Simulation summary

r2SCAN + T-matrix and Boltzmann transport gives the point defect Li_Ga in indium gallium zinc oxide (space group R3m, no. 160) (modeled as ordered, 1 x 10^20 defects per cm^3 of charge -2, ignoring phonon scattering by free carriers, mean over all directions) (remark: this method missed its lab check on dopants that give free carriers; the defect's scattering is probably a little low; the real, disordered material conducts heat much less well) a lattice thermal conductivity at 200 K of 34.0 W/(m K), a lattice thermal conductivity at 400 K of 15.3 W/(m K) and a lattice thermal conductivity at 600 K of 9.97 W/(m K).

PBEsol (partly with r2SCAN force constants) + T-matrix and Boltzmann transport gives La on Al's site in α-Al2O3 (space group R-3c) (neutral, La relaxed off the site, 1e20 defects/cm³, averaged over directions) (remark: the same calculation in r2SCAN missed its lab check; may not be converged in the phonon mesh) a lattice thermal conductivity at 200 K of 38.1 W/(m K), a lattice thermal conductivity at 400 K of 18.8 W/(m K) and a lattice thermal conductivity at 600 K of 13.1 W/(m K).